Formula	Space group	System	Method	Remark	Result
K2AgMnF6	Fm-3m	-	LDA	-	density of states within about 0.2 eV of the Fermi level 0.199 states/eV per atom; spin polarisation near the Fermi level 100 %; largest spin moment on one atom 3.704 μB
TaW	Amm2	-	PBEsol	-	density of states within about 0.2 eV of the Fermi level 0.710 states/eV per atom
NaCuCl2	P4/mmm	-	LDA	-	calculated band gap 0.66 eV
HfVMn	Imma	-	PBEsol	-	energy of formation -0.26 eV/atom
CdCu<sub>2</sub>Se<sub>4</sub>Si	I-4, #82	-	rSCAN	-	calculated band gap 0.85 eV
half-Heusler BiDyPt	-	-	PBE	-	net moment 1.63 μB/atom
Bi<sub>3</sub>SeTe<sub>2</sub>	P3m1, #156	-4.5% uniaxial strain along [1-100]	PBE+D3(BJ)	-	lattice constant a 4.220 Å; lattice constant c 23.79 Å; density 8.462 g/cm³; mean distance to the nearest neighbour 3.020 Å; shortest distance from Se to its first shell of neighbours 2.884 Å; longest distance from Se to its first shell of neighbours 3.096 Å
TiW	Cmmm	-3% biaxial strain in the (001) plane	PBEsol	-	volume 15.2 Å³/atom
cubic K2ReBr6	Fm-3m	-	PET-OMat-S (machine-learned potential)	not the ground state	longitudinal speed of sound in a polycrystal 2.072 km/s; transverse speed of sound in a polycrystal 1.067 km/s; elastic Debye temperature 110.2 K
Nb<sub>3</sub>O<sub>8</sub>W	P2/m, #10	-2% uniaxial strain along [010]	PBEsol	-	calculated band gap 0.00 eV
rhombohedral Sb	R-3m	+2.4% biaxial strain in the (0001) plane, other dimensions held	PBE	doubtful: the k-mesh, or the interpolation on it, may be too coarse	density of states within about 0.2 eV of the Fermi level 0.067 states/eV per atom
Hf<sub>2</sub>LaNaO<sub>6</sub>	P4/mmm, #123	-	PBE0@PBE	-	calculated smallest direct gap 6.267 eV
Cd6S4SeTe	P3m1	-	PBEsol	doubtful	elastic constant C44 13.21 GPa; Poisson's ratio (Hill average) 0.392; longitudinal speed of sound in a polycrystal 3.706 km/s; transverse speed of sound in a polycrystal 1.565 km/s; elastic Debye temperature 176.3 K
Hf<sub>2</sub>O<sub>8</sub>SiSn	Pmmm, #47	-	r2SCAN	-	energy of formation -2.97 eV/atom
AsIn<sub>3</sub>PSb	P3m1, #156	+1.5% shear strain between [1-100] and [0001]	LDA	-	energy relative to the unstrained cell 0.448 meV/atom; shear stress 0.337 GPa
Cu2ZnSnS4	I-4	-3% uniaxial strain along [001]	PBE	-	calculated band gap 0.16 eV